Computed values

| formula | case | method | remark | result |
|---|---|---|---|---|
| free-standing (111) slab of nonpolar orthorhombic (Pbcn) HfO2 with 5 cation layers | Miller indices referred to a 4.9 × 5.7 × 5.2 Å cell, clean surface | one-shot HSE06 on r²SCAN+rVV10 orbitals and geometries | not checked against measurements; the k-mesh can miss a band edge | electron affinity measured from the bulk E_C to the mean of the two surface vacuum levels 2.01 eV |
| Pca2_1 ZrO2 (101) slab in vacuum (6 cation layers) | c-axis polarization, per 37 Å² cell: 1 extra F⁻ on the positive side, 1 F in place of O on the negative side | one-shot HSE06 on r²SCAN+rVV10 orbitals and geometries | not checked against measurements; the k-mesh can miss a band edge | χ (bulk CBM, P⁺ surface) 2.08 eV; bulk-based EA of the negatively polarized surface 2.86 eV |
| a free-standing (111) film of 5 cation layers cut from monoclinic (P21/c) Hf0.5Zr0.5O2 | Hf and Zr in alternate planes, in-plane lattice relaxed, with areas as cut, bare | one-shot HSE06 on r²SCAN+rVV10 orbitals and geometries | not checked against measurements; the k-mesh can miss a band edge | electron affinity measured from the bulk E_C to the mean of the two surface vacuum levels 2.54 eV |